Calculated properties

Within PBEsol on rescaled r2SCAN geometries, the Ti_Al-C_i pair in copper dialuminide (CuAl2) (space group I4/mcm, #140) (θ phase structure, 96-site supercell, 2.07 Å apart, sharing 3 host neighbours, C beside 4 Al) (remark: not checked against measurements; the interaction reaches far, so further shells and periodic images may matter; may not be converged with the k-mesh) is found to have a binding energy (positive if they attract) of 0.157 eV. Within ωB97M-V//ωB97X-D3(BJ), the gas-phase electron-impact dissociative ionization InOI + e⁻ → InO⁺ (weakly bound complex) + I + 2e⁻ (remark: not checked against measurements) is found to have a thermochemical threshold energy at 0 K of 10.90 eV. the gas-phase dissociative ionization e⁻ + HfCpCl → HfCl⁺ + Cp + 2 e⁻ was studied in ωB97M-V//ωB97X-D3(BJ) (remark: not checked against measurements; a ground state's spin is unsure; spin-contaminated), where its thermochemical threshold energy at 0 K equals 11.61 eV. Within optB88-vdW//rev-vdW-DF2, N(CH3)2 adlayer on the Si-terminated CoSi2 (111) facet (1.12 nm² cell) (remark: not checked against measurements; the surface itself rearranges; the thin slab's top layer has slid) is found to have a mean formation energy per adsorbate (6.3 per nm², against CH4(g), NH3(g) and H2(g)) of 1.81 eV. A Re dopant on a Si site in zinc-blende Si0.5Ge0.5 (an ordered alloy, net spin 1 μB at charge 0 and 0 μB at charge -1) was studied in hybrid DFT (HSE06) (remark: such values missed their lab check), where its emission width at 0 K (electron capture at charge 0) equals 0.08 eV and its emission width at 0 K (hole capture at charge -1) equals 0.08 eV. The etch reaction LaF3(s) + HNMe2(g) → LaF2(NMe2)(g) + HF(g) of bulk solid LaF3 (space group P-3c1) was studied in rev-vdW-DF2//r2SCAN+rVV10 (remark: only r2SCAN+rVV10 has a lab check's verdict), where its overall reaction energy per atom removed equals 5.38 eV. A Zn atom (bonded to 4 O; 3.58 Å from the defect) at an O vacancy (charge 0; the missing O was bonded to 2 In and 2 Zn; nearest metals Zn at 1.7 Å, In at 1.8 Å, In at 2.5 Å, Zn at 2.6 Å and Zn at 3.5 Å) in amorphous In-Ga-Zn-O (In:Ga:Zn = 1:1:2) was studied in LAK on r2SCAN geometries (remark: such values missed their lab check; a learned potential made the glass; the sign means little, as η is near 1), where its quadrupole coupling C_Q of ⁶⁷Zn equals 20.6 MHz. Within DFT (PBEsol), Au ad-cluster of 6 atoms on Rh(111) (lowest heaped or upright form) is found to have a shortest Au-Au distance within the cluster of 2.64 Å, a shortest distance to a surface Rh atom of 2.63 Å, a net Bader charge on the cluster of -0.60 e, a net Hirshfeld spin moment on the cluster of 0.0 μB and an adhesion energy against the free cluster frozen in this shape (positive if bound) of 9.66 eV. a free pair of neutral beryllium and germanium atoms (lowest electronic state found, head-on collision, by centre-of-mass energy) was studied in scalar-relativistic Hartree-Fock (remark: not checked against measurements), where its distance of closest approach (at 1000 eV) equals 0.3067 Å and its distance of closest approach (at 3000 eV) equals 0.1856 Å. Within LAK on r2SCAN geometries, an O atom (bonded to 2 In and 1 Ga; 3.11 Å from the defect) at interstitial H (charge +1; as a hydroxyl; nearest metals In at 2.5 Å, Ga at 2.7 Å, In at 2.7 Å, In at 2.8 Å and In at 3.1 Å) in amorphous In-Ga-Zn oxide (In:Ga:Zn = 2:1:1) (remark: such values missed their lab check; a learned potential made the glass) is found to have a quadrupole coupling C_Q of ¹⁷O of 3.85 MHz. The reaction ZrCp(NMe2)3 → Zr(C5H5)(NMe2)2* + NMe2* (ZrCp(NMe2)3 = (cyclopentadienyl)tris(dimethylamido)zirconium) on a-HfO2 with an OH site density of 6.7 sites/nm² (1.19 nm² cell, gas at 10 Pa) was studied in transition-state theory on r2SCAN+rVV10 (remark: this method missed its lab check on sticking probabilities; a lower path may exist; includes a rearrangement of the surface; one patch of a glass that a learned potential made; the saddle may be that of another motion; with estimated vibrations), where its log10 of the prefactor of the reaction from the adsorbed state in s⁻¹ (250 °C) equals 13.1 and its log10 of the rate constant of the reaction from the adsorbed state in s⁻¹ (250 °C) equals -1.5. A N dopant on an O site in α-aluminum(III) oxide (charge -1, no free-carrier scattering, averaged over directions) was studied in HSE06 (partly with r2SCAN force constants) + T-matrix and Boltzmann transport (remark: the same calculation in r2SCAN missed its lab check on dopants that give free carriers; the defect's scattering is probably a little low), where its threshold defect concentration (lowering the lattice thermal conductivity at 300 K by 10%) equals 3.7e+20 cm⁻³. Within rev-vdW-DF2, a coherent epitaxial Ni film on Al(110) (remark: the same calculation in r2SCAN+rVV10 missed its lab check on wetting; includes a change of the substrate itself; a form with a torn or sheared substrate is lower) is found to have an energy per atom to add monolayer 1 from the unstrained bulk metal (negative if it wets) of -0.51 eV, an energy per atom to add monolayer 2 from the unstrained bulk metal of 0.75 eV, a change in surface energy from the first monolayer, against the bulk metal of -0.71 J/m² and an energy per atom to bury the first monolayer under the substrate's top layer of -0.13 eV. the gas-phase dissociative electron attachment e⁻ + SiMeF → SiMe + F⁻ was studied in CCSD(T)//ωB97X-D3(BJ) (remark: not checked against measurements), where its thermochemical threshold energy at 0 K equals 2.97 eV. the reaction of the SiO2 model cluster Si(OH)2F-OSiH3 with two molecules of HF in water that breaks the Si–O bond (3 further explicit waters, etchant at 1 mol/L, its parts already together, an alternative to the lowest path found, associative path) was studied in ωB97M-V/SMD//B3LYP-D4 (remark: this method missed its lab check), where its Gibbs energy barrier at 25 °C (largest rise from the reactants or any minimum reached first) equals 49.9 kJ/mol. the gas-phase ion-pair formation e⁻ + InCl2(NEt2) → InCl(NEt2)⁺ + Cl⁻ + e⁻ was studied in PBE0-D3(BJ)//ωB97X-D3(BJ) (remark: not checked against measurements), where its thermochemical threshold energy at 0 K equals 6.99 eV.